{"compound": "3C-gallium monophosphide", "method": "DD-r2SCANH", "theoretical widest gap near the Fermi level [eV]": 2.403, "theoretical gap between filled and empty levels [eV]": 2.403, "measured": "band gap 2.3 eV (zincblende, 300 K)"}
{"compound": "ScAlN2", "space_group": "P4mm", "system": "Ti substituting for Sc (site 1 of 3), 1 in 12", "method": "r2SCAN+D3(BJ)-ATM", "remark": "doubtful", "theoretical widest gap near the Fermi level [eV]": 0.644}